Simulation summary

At the DFT-PBEsol level, the S_Cl defect in KClF6 (#148) (1 in 4) (remark: doubtful: the cell's symmetry or starting geometry may have kept it from a lower structure) shows a substitution energy E_sub of -5.29 eV. At the BEEF-vdW level, the Zn_Pt defect in La2PtPd5 (#55) (1 in 4) (remark: doubtful: it includes the strain energy of another functional's geometry) shows a substitution energy E_sub of 0.50 eV.